Simulation summary

When GeSb2S4 in I-4m2 is calculated with RPBE (remark: doubtful: it includes the strain energy of another functional's geometry), the ΔHf is -0.1 eV/atom.

When CdTe in Fm-3m (on the lattice of YbTe) is calculated with HSE06 hybrid DFT, the calculated electronic band gap is 0.0 eV. Experimentally, unstrained CdTe (zinc blende, F-43m) has a band gap of 1.5 eV.

We ran PET-OMAD-S (machine-learned potential) on As2Cu2S3Se2Te in Cm and found that its ΔHf is 0.0 eV/atom.

When MgMnOS in Cm is calculated with MACE-MPA-0 (machine-learned potential), the arithmetic mean of the Voigt and Reuss shear moduli is 20.75 GPa, the VRH Young's modulus is 57.69 GPa, the largest normal-mode wavenumber at the simulation cell's Brillouin-zone center is 495.4 cm⁻¹, the Poisson's ratio (Voigt–Reuss–Hill average) is 0.390, the longitudinal wave velocity of the polycrystalline aggregate is 6.009 km s⁻¹ and the isotropic aggregate VS is 2.549 km s⁻¹.

We ran r2SCAN meta-GGA on MnFe4Pt2Pd3 in Pm (remark: doubtful: it includes the strain energy of another functional's geometry) and found that its ΔHf is -0.3 eV/atom.

We ran DFT (PBE) on TiMn2Pd3 in P31m and found that its cell parameter a is 7.588 Å and its lattice parameter c is 5.456 Å.

We ran DFT-LDA on RuIr in P4/mmm and found that its N(E) within ~0.2 eV of EF is 0.891 states/eV per atom and its ⟨vF⟩ is 7.081 10⁵ m/s.

We ran DFT (PBE) on Mg3S2Se in P3m1 and found that its cell parameter a is 4.102 Å, its lattice parameter c is 20.04 Å, its D_calc is 2.456 g/cm3 and its ⟨dNN⟩ is 2.491 Å.